{"formula": "Hf2TiSb", "sg": "I-4", "case": "wavelength: 633, thickness: 10", "xc": "r2SCAN, from the optical spectrum", "intraband plasma frequency [eV]": 1.32}
{"formula": "GaLiCl4", "sg": "No. 82", "xc": "G0W0@r2SCAN (with r2SCAN's spin-orbit coupling added)", "minimum vertical band gap from one-shot GW with spin-orbit coupling [eV]": 8.02, "computed difference between the direct and fundamental band gaps (G0W0+SOC) [eV]": 0.00}
{"formula": "Ti4La4SrO15", "sg": "No. 165", "xc": "r2SCAN", "atomic volume [Å3/atom]": 12.2}
{"formula": "Cd4KP3", "sg": "No. 166", "xc": "a learned potential, harmonic, on a structure that the potential relaxed and DFT didn't", "lowest zone-center optical phonon frequency (MLIP, imaginary shown as negative) [1/cm]": 37, "maximum phonon frequency at Γ from a machine-learned interatomic potential (no NAC) [1/cm]": 278, "minimum phonon frequency over cell-doubling q-points with a machine-learned interatomic potential (negative values denote imaginary frequencies) [1/cm]": 8, "largest imaginary phonon frequency from a machine-learning potential (given as negative, 0 if none) [1/cm]": -19, "highest phonon frequency from a machine-learned interatomic potential [1/cm]": 322}
{"formula": "NiSi", "sg": "No. 59", "xc": "anisotropic Eliashberg theory in PBEsol", "Tc obtained by solving the anisotropic Eliashberg equations [K]": 0.0}
{"formula": "KBrO3", "sg": "No. 160", "xc": "r2SCAN+rVV10", "volumetric mass density [g cm⁻³]": 3.42, "E_hull (compound itself excluded from the hull) [meV per atom]": 112, "atomization energy per atom [eV atom⁻¹]": 2.91, "measured": "density = 3.27 g/cm³ (hexagonal, 298 K)"}
{"formula": "InSr4Ge3", "sg": "No. 44", "xc": "r2SCAN", "net magnetic moment μ [μB per atom]": 0.00}
{"formula": "BeAuHf", "sg": "No. 194", "xc": "r2SCAN", "atomic volume [Å3/atom]": 16.0}
{"formula": "CsInH4", "sg": "I-42m", "xc": "G0W0 with spin-orbit coupling", "computed band gap [eV]": 7.42}
{"formula": "MgAl4O7", "sg": "R-3", "case": "gap: G0W0", "xc": "the Bethe-Salpeter equation (on r2SCAN's bands)", "S1 exciton binding energy (BSE) [eV]": 1.140, "splitting between the lowest singlet and the lowest bright exciton [meV]": 384, "energy difference ΔE between the first non-dark singlet state and the lowest singlet state [meV]": 0.000, "first bright exciton's total oscillator strength [per nm³]": 2.48, "oscillator strength f of the lowest-energy bright exciton, maximized over light polarization [per nm³]": 3.7, "E(S1) − E(T1) [meV]": 335.6}
{"formula": "YCu2Sn2", "sg": "P4/nmm", "xc": "r2SCAN, for the best-conducting or the mean polarisation", "energy ħω_pl of the lowest plasma resonance (highest-conductivity or mean polarisation) [eV]": 13.50}
{"formula": "MnLiSb", "sg": "No. 216", "xc": "r2SCAN+rVV10", "largest atomic magnetic moment [Bohr magnetons]": 4.29, "magnetization [T]": 0.00, "magnetic energy difference ΔE = E_other − EFM (lowest-energy other order) [meV per magnetic atom]": -131}
{"formula": "RbZnCO3F", "sg": "No. 174", "xc": "DD-r2SCANH with spin-orbit coupling", "minimum direct energy gap less the fundamental gap with the dielectric-dependent hybrid DD-r²SCANH [eV]": 1.05}
{"formula": "SnCdTeO6", "sg": "No. 149", "xc": "HSE06", "computed band gap [eV]": 1.36}
{"formula": "Al2LiSbO6", "sg": "No. 146", "xc": "a calculation of effective masses (r2SCAN on HSE06's structure, without spin-orbit coupling)", "⟨mh*⟩ [m0]": 3.57, "m*_DOS,e [m0]": 0.49, "lightest principal electron mass [m0]": 0.48, "electron effective mass in the heaviest direction [m0]": 0.54, "vertical energy gap from the conduction band edge to the next band up [eV]": 3.87, "hole DOS mass [m0]": 10.20}
{"formula": "Al2CuY", "sg": "No. 63", "xc": "r2SCAN", "formation energy per atom [eV atom⁻¹]": -0.49}